First-principles data

Q: What does r2SCAN ΔSCF on r2SCAN+rVV10 geometries give for a Sn atom (bonded to 4 N, and to O of the surface) of intact adsorbed Sn(NMe2)4 on hydroxylated m-HfO2(-111) with terminal and bridging OH coverages of 2.3 and 2.3 nm⁻² (surface coverage 0.76 nm⁻²) (remark: not checked against measurements; at best metastable, as a reacted form is lower)?
A: The Sn 3d5/2 BE shift referenced to Sn bonded to 4 N in the free tetrakis(dimethylamino)tin molecule is -0.23 eV, the initial-state part of the Sn 3d5/2 shift (relative to Sn bonded to 4 N in gaseous Sn(NMe2)4) is 0.79 eV and the final-state (screening) part of the Sn 3d5/2 shift (relative to Sn bonded to 4 N in gaseous Sn(NMe2)4) is -1.02 eV.

Task: estimate the hybrid DFT (HSE06) result for the complex formed by nitrogen incorporated on the oxygen sublattice and the sodium interstitial in alpha-quartz silicon dioxide (space group P3221, trigonal) (minimum-energy configuration at every charge state) (remark: the supercell may bias an open shell's anisotropy; not checked against measurements).
Answer: lowest eigenvalue of the elastic dipole tensor in charge state +1, with the Fermi level at the VBM (positive for lattice expansion) 0.5 eV, P_2 (principal elastic dipole components ordered P_1 ≤ P_2 ≤ P_3, positive = expansive), q = +1, E_F = E_VBM 2.0 eV and elastic dipole tensor, max. principal value (q = +1, E_F at VBM, > 0 for expansion) 7.3 eV